{"formula": "Sc₃AlSe₆ (scandium aluminum selenide)", "sg": "Cmc2₁, orthorhombic", "xc": "r²SCAN", "zz component of the Al electric-field-gradient tensor in its principal axis system [×10²¹ V/m²]": -0.98, "EFG asymmetry parameter η at the Al site": 0.73, "magnitude of CQ(Al) [MHz]": 3.48, "highest Al NQR frequency [MHz]": 0.962}
{"formula": "CaLaPd₄Ge₂ (calcium lanthanum palladium germanide)", "sg": "P-6m2, hexagonal", "xc": "r²SCAN", "spectral width of the hyperbolic regime [eV]": 0.00, "mean interband ε″ (800–2500 nm)": 18}
{"formula": "Cu₃Ag₂Ga₈ intermetallic", "sg": "P2/m, monoclinic", "xc": "r²SCAN", "mean Bader effective charge QB of Cu [e]": -0.22, "mean Bader effective charge QB of Ag [e]": -0.32, "mean Bader effective charge QB of Ga [e]": 0.16}
{"formula": "K₃Y(BO₃)₂", "sg": "Pnnm, orthorhombic", "xc": "r²SCAN", "rate of change of the band gap with pressure [meV/GPa]": 78.5, "theoretical bandgap volume deformation potential αV [eV]": -5.29, "theoretical direct-gap volume deformation potential aV [eV]": -5.29, "bulk modulus under hydrostatic loading [GPa]": 67.3}